{"compound": "Rh2PdAl3", "space_group": "P4/mmm, no. 123", "method": "r2SCAN", "average Bader charge of Rh [e]": -2.18, "average Bader charge of Pd [e]": -1.64, "average Bader charge of Al [e]": 2.00}
{"compound": "K2BaRhO4", "space_group": "I-4m2, no. 119", "method": "r2SCAN shifted to the HSE06 gap", "long-wavelength refractive index": 2.08, "high-frequency dielectric constant": 4.31, "optical constant n at 589 nm": 2.24, "long-wavelength birefringence": 0.416, "birefringence value (Δn) at λ = 589 nm": 0.553, "photon energy at which the direct absorption coefficient reaches 1 μm⁻¹ [eV]": 2.59}